Calculated properties

At the PBEsol level, a free-standing 2D crystal of Ga2SSeTe shows a N(E) within ~0.2 eV of E_F of 0.247 states/eV per atom. According to PBE, HfMoSi2C4 (P3m1) (-1% biaxial strain in the (0001) plane) (remark: doubtful) has a N(E) within ~0.2 eV of E_F of 0.260 states/eV per atom.